otherwise H-terminated Si(110), gain peak (mostly the symmetric C-H stretch of CH3 bonded to Si) in the infrared difference spectrum (after less before, reacting groups only, field normal to the surface, 20 cm-1 line width) of the step Ga(CH3)3(g) → Ga(CH3)2* + CH3* (at two bonded surface atoms (bare Si and bare Si)), 1.3 nm² cell
functional: r2SCAN+rVV10
remark: not checked against measurements; the product may have lower forms
IR intensity gain per cell, expressed as a single line of equal peak height: 9.9 km/mol

solid La(C9H15O2)3(bipy) (C9H15O2 has SMILES CC(C)C(=O)C=C([O-])C(C)C), molecular crystal, space group P-1, 4 formula units per primitive cell, hypothetical packing copied from the Er analogue
functional: rev-vdW-DF2
crystal density: 1.313 g/cm³

HfZrO4 (space group Pc), N on O's site next to W on Hf's site, polar orthorhombic phase, Hf and Zr in alternate (001) planes, charge -1, spin 1, on the O site with 2 Hf and 2 Zr at a mean 2.19 Å, about C1 symmetry, nucleus: N with 1 W at 2.05 Å, 2 Zr at 2.09 to 2.18 Å and 1 Hf at 2.19 Å, part of the defect, 2.05 Å from the atom with the most spin
functional: HSE06 hybrid DFT
smallest-magnitude principal value of the ¹⁴N hyperfine tensor: 0.23 MHz
¹⁴N HFC principal value Aii (second largest in magnitude): -1.58 MHz
largest-magnitude principal component of the nitrogen-14 hyperfine interaction: -3.87 MHz
core-polarization correction to the ¹⁴N Fermi-contact hyperfine coupling: -0.90 MHz

amorphous indium zinc oxide with an atomic In:Zn ratio of 1:1, O atom (bonded to 3 In and 1 Zn; 3.05 Å from the defect) at an O vacancy holding one H (charge +1; as H on metal; the missing O was bonded to 3 In; nearest metals In at 1.9 Å, In at 2.3 Å, In at 2.6 Å, Zn at 3.3 Å and Zn at 3.3 Å)
functional: r2SCAN meta-GGA
remark: not checked against measurements; a learned potential made the glass; includes a lasting rearrangement of the glass; without the cell's charged background, about 0.2 eV higher per unit of positive charge; with the core hole its sign may differ
initial-state contribution to the O 1s binding energy shift from the average over O atoms in the defect-free film: 0.17 eV
O 1s binding energy shift without final-state effects, relative to the same atom in the absence of the defect: -0.12 eV

(111)-oriented bixbyite In₂O₃ with a bare surface, Cl atom (bonded to 2 In of the surface) of reacted TaCl5 (split into Cl4Ta (on In and O) and Cl (on In)), coverage 0.56 per nm²
functional: r2SCAN on r2SCAN+rVV10 geometries
remark: other products may be lower
ground-state Bader charge of Cl: -0.62 e
Bader charge on Cl in the core-hole state, including the charge of the hole: 0.04 e
number of electrons gained by the adsorbate on core-hole formation from Bader analysis, which overestimates the charge transfer: 0.27

α-Al₂O₃, carbon at the aluminum position paired with an oxygen monovacancy, net spin 1 μB at charge 0 and 2 μB at charge -1
functional: DD-r2SCAN
remark: it has rearranged away from the named sites; one charge is never the lowest (negative U); the same atoms are lower as another defect; other motions may carry the capture; one vibration describes it poorly; such barriers missed their lab check, and real ones can be far lower
Marcus hole-capture barrier, q = -1: 0.38 eV

wurtzite GaN (space group P63mc), Ge on Ga's site next to Mn on Ga's site, charge +1, spin 2, about C1 symmetry, nucleus: Ga with 4 N at 1.94 to 1.95 Å, 3.16 Å from the atom with the most spin
functional: HSE06 hybrid DFT
e²qQ/h for ⁶⁹Ga: 2.96 MHz
EFG asymmetry parameter η: 0.81
atomic spin population (Voronoi partitioning): 0.011 electrons
PAW-sphere s spin population of the atom: 0.003 electrons
PAW-sphere p spin population of the atom: 0.005 electrons
Nd↑ − Nd↓ in the atom's PAW sphere: 0.002 electrons

gaseous Mg(tBu)Cl, name: (tert-butyl)chloromagnesium
functional: binary-encounter-Bethe (BEB) theory on Hartree-Fock orbitals with an ωB97M-V threshold
remark: this method missed its lab check
total electron ionization (EI) cross-section maximum: 16.8 Å²

zircon (ZrSiO₄), interstitial hydrogen, net spin 1 μB at charge 0 and 0 μB at charge -1, in a metastable form at charge 0
functional: HISS
remark: one charge is never the lowest (negative U)
mass-weighted structural difference ΔQ = (Σ mi ΔR_i²)^½ between charge states 0 and -1: 2.77 amu^½ Å
largest single-atom relaxation between charge states 0 and -1: 0.73 angstrom

NbC (space group Fm-3m), O trapped at a vacancy of C, O next to 6 Nb
functional: r2SCAN meta-GGA
remark: rough, from a coarse k-mesh
relaxation volume: 1.0 Å^3

beta-Si₃N₄, titanium at the silicon position paired with interstitial hydrogen, net spin 0 μB at charge +1 and 1 μB at charge 0, in a metastable form at charge 0
functional: r2SCAN meta-GGA
remark: this method missed its lab check
(+/0) charge transition level above the VBM: 2.43 eV
(+/0) charge transition level below the CBM: 2.56 eV

a-InGaZnO (In:Ga:Zn = 1:3:6), O atom (bonded to 2 Ga and 1 Zn; 2.90 Å from the defect) at an O vacancy holding one H (charge -1; as H on metal; the missing O was bonded to 2 Ga and 2 Zn; nearest metals Zn at 1.8 Å, Zn at 2.2 Å, Ga at 2.7 Å, Ga at 3.1 Å and Ga at 3.4 Å)
functional: r2SCAN meta-GGA
remark: not checked against measurements; a learned potential made the glass; it may ionize in a larger cell; metals trap two of the electrons, and in HSE06 such forms are almost never as stable as charge +1; without the cell's charged background, about 0.2 eV higher per unit of positive charge; with the core hole its sign may differ
initial-state contribution to the O 1s binding energy shift from the average over O atoms in the defect-free film: 0.32 eV
O 1s binding energy shift without final-state effects, relative to the same atom in the absence of the defect: -0.28 eV